Q: What does PBEsol give for tetragonal Zr-Zn-Ga compound ZrZn$_{2}$Ga [No. 139] (in the ZrAu$_{2}$Ga lattice)?
A: The ρ$_{0λ}$ within the basal plane is 13.31 10⁻¹⁶ Ω m² and the c-axis resistivity scaling figure of merit (ρ$_{0λ}$) is 9.364 10⁻¹⁶ Ω m².

Task: estimate the PBEsol result for rhombohedral Zr$_{2}$CO [No. 160] (in the Ti$_{2}$CO lattice).
Answer: ρ$_{0λ}$ within the basal plane 18.46 10⁻¹⁶ Ω m² and c-axis resistivity scaling figure of merit (ρ$_{0λ}$) 29.83 10⁻¹⁶ Ω m²

Task: estimate the PBEsol result for trigonal barium lanthanum aluminum germanide (BaLaAl$_{2}$Ge$_{2}$) [No. 164].
Answer: ρ$_{0λ}$ within the basal plane 20.01 10⁻¹⁶ Ω m², c-axis resistivity scaling figure of merit (ρ$_{0λ}$) 38.28 10⁻¹⁶ Ω m², VRH Poisson's ratio 0.199, longitudinal acoustic velocity (polycrystalline average) 4.810 km/s, v$_{t}$ (polycrystal) 2.947 km/s and θ$_{D}$ from the mean sound velocity 331.2 K

Task: estimate the PBEsol result for tetragonal Pt-Au compound PtAu [No. 129].
Answer: ρ$_{0λ}$ within the basal plane 6.947 10⁻¹⁶ Ω m², c-axis resistivity scaling figure of merit (ρ$_{0λ}$) 11.01 10⁻¹⁶ Ω m² and energy relative to the CuPt-type phase 3.54 meV per atom

Q: What does r2SCAN give for WRhPtNi [I-4m2]?
A: The ρ$_{0λ}$ within the basal plane is 11.47 10⁻¹⁶ Ω m² and the c-axis resistivity scaling figure of merit (ρ$_{0λ}$) is 8.505 10⁻¹⁶ Ω m².

Q: What does r2SCAN give for tetragonal Ca-Rh compound Ca$_{2}$Rh [No. 139]?
A: The ρ$_{0λ}$ within the basal plane is 15.17 10⁻¹⁶ Ω m² and the c-axis resistivity scaling figure of merit (ρ$_{0λ}$) is 15.21 10⁻¹⁶ Ω m².

Task: estimate the r2SCAN result for ω-titanium.
Answer: ρ$_{0λ}$ within the basal plane 18.32 10⁻¹⁶ Ω m² and c-axis resistivity scaling figure of merit (ρ$_{0λ}$) 20.69 10⁻¹⁶ Ω m²

Task: estimate the r2SCAN result for HfTaCu [I4mm].
Answer: ρ$_{0λ}$ within the basal plane 8.593 10⁻¹⁶ Ω m² and c-axis resistivity scaling figure of merit (ρ$_{0λ}$) 10.66 10⁻¹⁶ Ω m²